AlCa4As [P4/mmm]
functional: HSE06
remark: doubtful: it includes the strain energy of another functional's geometry
energy of formation: -0.6 eV/atom